Task: estimate the ωB97M-V with measured sublimation enthalpies result for the reaction Ru(EtCp)(dmpd)(g) + 6 HCHO(g) → Ru(s) + 7 C2H2(g) + 6 CO(g) + 9 H2(g) (dmpd: 2,4-dimethylpentadienyl) (remark: this method missed its lab check).
Answer: reaction enthalpy at 298 K 15.73 eV

Task: estimate the ωB97M-V with measured sublimation enthalpies and rev-vdW-DF2's formation energy of the solid result for the reaction Ti(N(CH3)2)3Cp(g) + 3 AlH3(N(CH3)3)(g) → Al3Ti(s) + 3 N(CH3)3(g) + 3 CH3NCH2(g) + 3/2 C2H4(g) + 3/2 H2(g) + 2 CH4(g) (remark: this method missed its lab check).
Answer: reaction enthalpy at 298 K 1.51 eV

Q: What does CCSD(T) with measured sublimation enthalpies give for the reaction Ir(acac)(CO)2(g) → Ir(s) + CH3C(O)CHCCH2(g) + 1/2 CO2(g) + 3/2 CO(g) + 1/2 H2O(g) (acac: acetylacetonate)?
A: The reaction enthalpy at 298 K is 2.28 eV.

Q: What does CCSD(T) with measured sublimation enthalpies give for the reaction MoO2I2(g) + 3/8 (CH3)2NNH2(g) → Mo(s) + 3/4 CO2(g) + 3/8 N2(g) + 1/2 H2O(g) + 2 HI(g)?
A: The reaction enthalpy at 298 K is -0.09 eV.

Q: What does CCSD(T) with measured sublimation enthalpies and rev-vdW-DF2's formation energy of the solid give for the reaction 3 Rh(Me-amd)(CO)2(g) + 4 SiH3N(CH3)2(g) → Rh3Si4(s) + 3 CH3NCCH2(g) + 4 CH3NCH2(g) + 3 HCN(g) + 6 CO(g) + 25/2 H2(g) (Me-amd: N,N'-dimethylacetamidinate)?
A: The reaction enthalpy at 298 K is 9.49 eV.

Task: estimate the ωB97M-V with measured sublimation enthalpies and rev-vdW-DF2's formation energy of the solid result for the reaction Ni(EtCp)2(g) + 2/3 Si3H8(g) → NiSi2(s) + 2 cyclo[C(CCH2)CHCHCHCH](g) + 17/3 H2(g) (remark: this method missed its lab check).
Answer: reaction enthalpy at 298 K 3.62 eV

Task: estimate the ωB97M-V with measured sublimation enthalpies and rev-vdW-DF2's formation energy of the solid result for the reaction MoBr4(g) + 4 SiH3CH3(g) → MoSi2(s) + 2 SiBr2(g) + 6 H2(g) + 4 CH3(g) (remark: this method missed its lab check).
Answer: reaction enthalpy at 298 K 6.35 eV

Task: estimate the ωB97M-V with measured sublimation enthalpies result for the reaction Rh(acac)(cod)(g) + 1/18 (CH3)3CNH2(g) → Rh(s) + 25/18 CH3CCH(g) + CH2CO(g) + 3 C2H4(g) + 1/18 HCN(g) + CO(g) (acac: acetylacetonate, cod: 1,5-cyclooctadiene) (remark: this method missed its lab check).
Answer: reaction enthalpy at 298 K 5.37 eV

Q: What does ωB97M-V with measured sublimation enthalpies and rev-vdW-DF2's formation energy of the solid give for the reaction 2 Ni(iPr-dad)2(g) + SiCl4(g) → Ni2Si(s) + 4 CH3CN(g) + 10 C2H4(g) + 4 HCN(g) + 2 H2(g) + 4 HCl(g) (iPr-dad: 1,4-diisopropyl-1,4-diazabutadiene) (remark: this method missed its lab check)?
A: The reaction enthalpy at 298 K is 15.44 eV.

Task: estimate the ωB97M(2) with measured sublimation enthalpies and rev-vdW-DF2's formation energy of the solid result for the reaction Ti(N(CH3)2)3Cp(g) + 15/4 [AlH(CH3)2]2(g) → TiAl(s) + 13/2 Al(CH3)3(g) + 3 HCN(g) + 7/2 CH4(g) (remark: the same calculation in ωB97M-V missed its lab check).
Answer: reaction enthalpy at 298 K 3.35 eV